* HfFeSb [Pnma]: GGA-PBE net magnetization 0.00 μ_B/atom
* Mo3GeSi5 [I4mm]: r²SCAN D_calc 6.78 g cm⁻³, formation energy ΔE_cp relative to the most competing phases 20 meV atom⁻¹, E_coh 5.30 eV atom⁻¹, DOS at E_F 0.07 per eV per atom
* NaYTeSe [No. 156], ion: Na, by: vacancy: the learned potential PET-MAD (on structures that it relaxed and DFT didn't) E_m for Na vacancy migration (ML potential) 0.29 eV
* GdXeBr₃ [No. 214]: r2SCAN+rVV10 maximum atomic magnetic moment μ_max 6.97 μ_B, magnetic polarization J 0.00 T, energy change from FM to the most stable non-FM ordering -2 meV per magnetic atom
* barium phosphide BaP₂ [No. 15]: r2SCAN+rVV10 net magnetization 0.00 μ_B/atom
* potassium tantalum chloride KTaCl₆ [No. 216]: HSE theoretical energy band gap 3.88 eV
* Mn₅FeAl₂ intermetallic [No. 115]: r2SCAN+rVV10 DOS at E_F 0.53 per eV per atom
* NaAg₂PO₄ [No. 121]: HSE theoretical energy band gap 1.91 eV
* Rb2NaVO4 [I-4]: HSE theoretical smallest direct gap 5.63 eV
* lanthanum tantalum oxide LaTaO₄ [No. 88]: HSE theoretical energy band gap 6.41 eV
* potassium nickel fluoride K₂NiF₆ [No. 225]: r²SCAN D_calc 3.21 g cm⁻³, E_coh 3.79 eV atom⁻¹
* anti-Ruddlesden–Popper Ca₄As₂O: the RPA on formation and cohesion (on PBEsol's orbitals) RPA cohesive energy 3.87 eV atom⁻¹